InTe [Fm-3m] was studied in AM05 (remark: without LO-TO splitting), where its highest optical phonon frequency at Γ equals 85 cm-1.